Computed values

HSE predicts that an O vacancy close to the SiO₂/Al₀.₂₅Ga₀.₇₅N interface for the two polar orientations of Al₀.₂₅Ga₀.₇₅N (1.4 Å into the amorphous SiO2 from interface 2, the N face, (000-1), of Al0.25Ga0.75N against SiO2, at a site bonded to 2 Si) (remark: one site in one model; not converged with the cell's size; this method missed its lab check) has a defect effective U parameter centered on charge state +1 of -1.14 eV.